First-principles data

Crystal, Symmetry, Theory, Remark, Result
GeSi4C5 (1 3 2) surface, "I-4, #82", DFT-r2SCAN, may be polar, surface energy 3.11 J/m2
MgHf3Zn2Al18, "Pmmm, #47", DFT-r2SCAN, -, magnetic moment 0.00 μB/atom